* HfTiO₄ (100) (P4̄2₁m), 9.4-Å-thick slab: PBEsol electron affinity 4.5 eV
* L12 TaAl₃, Fe-for-Al substitution, substituted fraction x = 1/24: PBE substitution energy -0.8 eV
* HfZrC₂ (R3̄m), neutral missing Hf atom, +1% biaxial strain in the (0001) plane (cubic {111}), 32-atom supercell: r2SCAN density of states within about 0.4 eV of the Fermi level 0.281 states/eV per atom
* CoCuSi₄ (R3̄m): PBE (remark: doubtful: it includes the strain energy of another functional's geometry) formation energy -0.2 eV/atom
* InGaAl₂O₆ (R3), neutral Li interstitial defect, 40-atom cell, chemical potentials of the pure elements: WC (remark: doubtful: it includes the strain energy of another functional's geometry) formation energy 1.0 eV
* Ga₅Al₃As₈ (P3m1), neutral As-on-Al antisite defect (site 3 of 3), 48-atom cell, chemical potentials of the pure elements: PBE formation energy 2.1 eV
* MoReS₃Te (P3m1): PBE+D3(BJ) lattice constant a 3.175 Å, lattice constant c 12.70 Å
* CuAl₂ (Cmmm): PBEsol lattice constant a 3.879 Å, lattice constant b 11.65 Å, lattice constant c 3.791 Å, density 4.558 g/cm³, mean distance to the nearest neighbour 2.683 Å, shortest distance between two atoms 2.666 Å [experiment: CuAl2 (θ, I4/mcm): density 4.36 g/cm³]